Calculated properties

Nb2C, (10-10) film, about 11 Å thick, with W for the outermost Nb by GGA-PBE -> computed energy gap 0.0 eV
triclinic ScGaAl₂P₄ [P1] by HSE -> computed energy gap 2.3 eV
rhombohedral SnBiSbSe₄ [R3m], two-dimensional structure, 1 layer thick by PBE0 (remark: doubtful: the step to a band edge, which was taken from another method's bands, may not hold here) -> computed energy gap 1.4 eV
(112̄0) trigonal CdSnMoO₆ surface [P312], 10.7 Å thick by GGA-PBE -> computed energy gap 1.9 eV
(112̄0) rhombohedral MgZn₃S₃Se surface [R3m], 3.9 Å thick by GGA-PBE -> computed energy gap 3.0 eV
(112̄0) hexagonal HfMoN₂ surface [P6̄m2], 4.4 Å thick by r²SCAN -> computed energy gap 0.0 eV
(100) t-zirconia surface, 3.6 Å thick by PBE0@PBE -> computed energy gap 6.2 eV [observed: bulk ZrO2 (tetragonal, P42/nmc): band gap 5.8 eV]
InGaSe2 [R3m] by r2SCAN+D3(BJ) -> computed energy gap 0.9 eV